DFT results

## RuCo2Ni in No. 123, neutral O at an interstitial site, 32 atoms/cell
r2SCAN+rVV10 results
average DOS within approximately ±0.4 eV of the Fermi level: 0.792 states/eV per atom
spin polarisation in the vicinity of the Fermi level: -29.89 %
net spin magnetization integrated over the cell: 49.73 Bohr magnetons
highest spin magnetic moment among all atomic sites: 2.130 Bohr magnetons